{"formula": "ScAl", "sg": "Pm3̄m", "case": "Na impurity, chemical-potential range limited by precipitation of the pure elements or by vacancies forming spontaneously, without other compounds as competing phases", "xc": "r2SCAN", "remark": "this method missed its lab check; this route is in doubt", "equilibrium Ea for Sc-vacancy-assisted diffusion from the ground-state site, Sc-rich [eV]": 3.62, "Q (V_Al mechanism, equilibrium, Sc-rich, from the most stable site) [eV]": 3.38, "Q (V_Sc mechanism, equilibrium, Al-rich, from the most stable site) [eV]": 1.97, "equilibrium Ea for Al-vacancy-assisted diffusion from the ground-state site, Al-rich [eV]": 5.67}